Calculated properties

| Formula | Space group | Case | Theory | Isotropic hyperfine parameter A<sub>iso</sub> of ¹⁴N [MHz] | ¹⁴N dipolar HFCC A<sub>dip</sub> (A∥ = A<sub>iso</sub> + 2A_dip) [MHz] | C<sub>Q</sub>(¹⁴N) [MHz] | N↑ − N↓ in the atom's Voronoi cell [electrons] |
|---|---|---|---|---|---|---|---|
| wurtzite gallium mononitride | - | defect pair of magnesium replacing gallium and cadmium replacing gallium (Mg<sub>Ga</sub>–Cd<sub>Ga</sub>), charge 0, spin 1, about Cs symmetry, nucleus: N with 2 Ga at 1.92 Å, 1 Mg at 2.06 Å and 1 Cd at 2.21 Å, with the most spin | DD-PBE0 on HSE06 geometries | 8.08 | 13.0 | 4.28 | 0.614 |
| wurtzite aluminium nitride | - | defect pair of sulfur replacing nitrogen and magnesium replacing aluminum (S<sub>N</sub>–Mg<sub>Al</sub>), charge +1, spin 1/2, about Cs symmetry, nucleus: N with 4 Al at 1.86 to 1.90 Å, 2.96 Å from the atom with the most spin, mean of 2 alike | PBEsol on HSE06 geometries | 0.49 | 1.92 | -0.09 | 0.035 |
| h-boron nitride | No. 194 | defect pair of boron on the nitrogen site and aluminum replacing boron (B<sub>N</sub>–Al<sub>B</sub>), at the measured lattice, charge -1, spin 1/2, about Cs symmetry, nucleus: N with 3 B at 1.46 to 1.59 Å and 1 Al at 2.05 Å, 2.86 Å from the atom with the most spin | DD-PBE0 on HSE06 geometries | 2.10 | 0.36 | -0.47 | 0.004 |